Computed values

1. HgGeSe$_3$ (No. 20): r2SCAN with spin-orbit coupling Δ$_{SO}$ (r2SCAN+SOC) 0.361 eV, valence-band-edge spin splitting calculated with r²SCAN 3 meV, r2SCAN-calculated Rashba SOC parameter α of the VB edge 0.16 eV Å, single-axis spin fraction at the valence band edge in r²SCAN 80 %, r²SCAN-calculated overall uniaxial share of spin polarisation at the valence band edge 80 %
2. rock-salt CaTe (Fm-3m): r2SCAN with spin-orbit coupling Δ$_{SO}$ (r2SCAN+SOC) 0.872 eV, valence-band-edge spin splitting calculated with r²SCAN 0.000 meV, r2SCAN-calculated Rashba SOC parameter α of the VB edge 0.00 eV Å, conduction-band-edge spin splitting calculated with r²SCAN 0.000 meV, r2SCAN Rashba coefficient α$_R$ at the CBM 0.00 eV Å
3. BeLiSb (No. 62): r2SCAN with spin-orbit coupling Δ$_{SO}$ (r2SCAN+SOC) 0.722 eV, valence-band-edge spin splitting calculated with r²SCAN 0.000 meV, r2SCAN-calculated Rashba SOC parameter α of the VB edge 0.00 eV Å, conduction-band-edge spin splitting calculated with r²SCAN 0.000 meV, r2SCAN Rashba coefficient α$_R$ at the CBM 0.00 eV Å
4. Zn5SbTe3Br (P1): r2SCAN with spin-orbit coupling Δ$_{SO}$ (r2SCAN+SOC) 0.653 eV, valence-band-edge spin splitting calculated with r²SCAN 4 meV, r2SCAN-calculated Rashba SOC parameter α of the VB edge 0.17 eV Å, single-axis spin fraction at the valence band edge in r²SCAN 97 %, r²SCAN-calculated overall uniaxial share of spin polarisation at the valence band edge 96 %
5. ZnHgGeSe$_4$ (No. 82): r2SCAN with spin-orbit coupling Δ$_{SO}$ (r2SCAN+SOC) 0.368 eV, valence-band-edge spin splitting calculated with r²SCAN 3 meV, r2SCAN-calculated Rashba SOC parameter α of the VB edge 0.22 eV Å, conduction-band-edge spin splitting calculated with r²SCAN 0.000 meV, r2SCAN Rashba coefficient α$_R$ at the CBM 0.05 eV Å
6. Pd$_2$RbSe$_3$ (No. 164): r2SCAN with spin-orbit coupling Δ$_{SO}$ (r2SCAN+SOC) 0.154 eV, valence-band-edge spin splitting calculated with r²SCAN 0.000 meV, r2SCAN-calculated Rashba SOC parameter α of the VB edge 0.00 eV Å, conduction-band-edge spin splitting calculated with r²SCAN 0.000 meV, r2SCAN Rashba coefficient α$_R$ at the CBM 0.00 eV Å
7. ZnCuTeI (No. 160): r2SCAN with spin-orbit coupling Δ$_{SO}$ (r2SCAN+SOC) 0.467 eV, valence-band-edge spin splitting calculated with r²SCAN 1 meV, r2SCAN-calculated Rashba SOC parameter α of the VB edge 0.07 eV Å, single-axis spin fraction at the valence band edge in r²SCAN 50 %, conduction-band-edge spin splitting calculated with r²SCAN 0.000 meV